With HISS, we obtain for a regular Sn-Al bond with added 2 H near the interface of amorphous Al2O3 on SnO(001) (0.7 Å into the SnO from interface 1) (remark: one site in one model; one charge is only metastable; the passivant doesn't stay bonded at the defect; the defect moves or rebonds away from this site; the same calculation in HSE06 missed its lab check) a defect transition level (+2/0) above E_V of SnO of 1.21 eV.